Calculations on orthorhombic CSe2 (carbon diselenide) (#60) with HSE06+D3 (remark: doubtful) yield a me* of 1.25 m₀.

With r²SCAN+D3(BJ), we obtain for monoclinic C6H7NO3 (#11) a me* of 2.78 m₀.

With DFT-PBEsol, we obtain for cubic AgBC4N4 (silver tetracyanoborate) (#215) a me* of 2.76 m₀.

Calculations on chalcopyrite copper gallium telluride (#122) (-1.5% uniaxial strain along [100]) with GLLB-SC yield a me* of 0.07 m₀.

Calculations on tetragonal Ba2Sc2O5 (#123) with r²SCAN+rVV10 yield a me* of 0.72 m₀.

Calculations on rhombohedral La3Au3AsP2H3 (#146) with DFT-PBEsol (remark: doubtful: the gap is so narrow that the bands may be inverted) yield a me* of 0.62 m₀.

With DFT (r2SCAN), we obtain for monoclinic LaMoN3 (#11) (+2% biaxial strain in the (001) plane, other dimensions held) a me* of 1.10 m₀.

Calculations on cubic NaBaZnSb (#216) with DFT (LDA) yield a me* of 0.18 m₀.